{"compound": "Si-I", "system": "substitutional selenium impurity paired with a substitutional gold impurity, charge +1, spin 1, about C3v symmetry, nucleus: Au with 3 Si at 2.40 Å and 1 Se at 2.74 Å, part of the defect and with the most spin", "method": "PBEsol on HSE06 geometries", "remark": "transition-metal guests' couplings missed their lab check; the ground state is unsure; the orbital term is left out, and may be large", "isotropic hyperfine parameter a for ¹⁹⁷Au [MHz]": -20.0, "b(¹⁹⁷Au) (A∥ = A_iso + 2b) [MHz]": -9.09}
{"compound": "3C-SiC", "system": "substitutional gold on the silicon site, 3C polytype, charge -2, spin 1/2, about Cs symmetry, nucleus: Au with 4 C at 2.14 to 2.15 Å, part of the defect, 2.14 Å from the atom with the most spin", "method": "r2SCAN on HSE06 geometries", "remark": "transition-metal guests' couplings missed their lab check; the orbital term is left out, and may be large", "isotropic hyperfine parameter a for ¹⁹⁷Au [MHz]": -59.1, "b(¹⁹⁷Au) (A∥ = A_iso + 2b) [MHz]": 19.3}